| Crystal | Space group | Case | Method | Remark | Result |
|---|---|---|---|---|---|
| Sn4GeSeTe4 | R3m | on the lattice of Pb4GeSeTe4 | DFT-PBEsol | - | hole effective mass (harmonic mean over directions) 0.156 mₑ |
| ordered Sn₀.₅Si₀.₅O₂ | No. 109 | +2.4% isotropic strain within the (001) plane | DFT-PBEsol | - | hole effective mass (harmonic mean over directions) 1.491 mₑ; strain energy 10.44 meV per atom; mean in-plane stress (negative in compression) 6.950 GPa |
| AlBN2 | P-6m2 | - | DFT (r2SCAN) | doubtful | hole effective mass (harmonic mean over directions) 1.922 mₑ |
| karrooite (MgTi₂O₅) | - | +2% biaxial strain in (100), no Poisson relaxation | SCAN | doubtful | hole effective mass (harmonic mean over directions) 1.147 mₑ |